formula; system; functional; remark; relative enthalpy ΔH at 298 K (isolated reactants taken as zero) [kJ/mol]
entrance complex for the Rh(CO)4 + HF abstraction channel of the gas-phase F + RhH(CO)4 reaction; doublet; r2SCAN-D4//ωB97X-D3(BJ); not checked against measurements; -155.7
the reactant complex of the gas-phase protolysis Mo(OH)2Cl2 + H2O → Mo(OH)3Cl + HCl; triplet; PBE0-D3(BJ)//ωB97X-D3(BJ); not checked against measurements; -87.1
reactant complex of the gas-phase ligand exchange Cu(iPr-amd) + Al(N(CH3)2)3 → Cu(N(CH3)2) + Al(N(CH3)2)2(iPr-amd); "singlet; iPr-amd: N,N'-diisopropylacetamidinate"; ωB97M-V//ωB97X-D3(BJ); not checked against measurements; -152.2
product-side complex on the gas-phase ligand-exchange pathway from InF3 + BCl3 to InClF2 + BCl2F; singlet; PW6B95-D3(BJ)//ωB97X-D3(BJ); not checked against measurements; -192.9
reactant complex of the gas-phase ligand exchange Sc(MeCp)3 + AlCl3 → Sc(MeCp)2Cl + Al(MeCp)Cl2; singlet; PW6B95-D3(BJ)//ωB97X-D3(BJ); not checked against measurements; -114.7
an intermediate of the gas-phase ligand exchange Ni(dmap)2 + AlH3 → NiH(dmap) + AlH2(dmap); "singlet, with both the old and the new bonds, off the path; dmap: 1-dimethylamino-2-propoxide"; PW6B95-D3(BJ)//ωB97X-D3(BJ); "not checked against measurements; spin-contaminated"; -170.2
complex of CrO2Cl with SiH3Cl produced in the gas-phase abstraction reaction between CrO2Cl2 and SiH3; doublet; PBE0-D3(BJ)//ωB97X-D3(BJ); not checked against measurements; -240.9
intermediate in the gas-phase ligand-exchange reaction Pt(CH2CHCH2)2 + Si2H6 → PtH(CH2CHCH2) + CH2CHCH2SiH2SiH3; singlet, whose only reacting bonds are the old Pt-C and the new Pt-H; ωB97M-V//ωB97X-D3(BJ); not checked against measurements; -18.7
reactant complex of the gas-phase addition W((CH3)3CN)2(N(CH3)2)2 + N2H4 → W((CH3)3CNH)((CH3)3CN)(N(CH3)2)2(NH2NH); singlet; r2SCAN-D4//ωB97X-D3(BJ); not checked against measurements; -25.3
the reactant complex of the gas-phase ligand exchange InHCl2 + AlH3 → InH2Cl + AlH2Cl; singlet; r2SCAN-D4//ωB97X-D3(BJ); not checked against measurements; -85.8
reactant complex of the gas-phase ligand exchange Ir(EtCp)(CO)2 + AlH3 → IrH(CO)2 + AlH2(EtCp); singlet; ωB97M-V//ωB97X-D3(BJ); not checked against measurements; -87.1
reactant-side complex (gas-phase silylation, ScCl3 + Si2Cl6 → Sc(SiCl3)Cl2 + SiCl4); singlet; r2SCAN-D4//ωB97X-D3(BJ); not checked against measurements; -52.4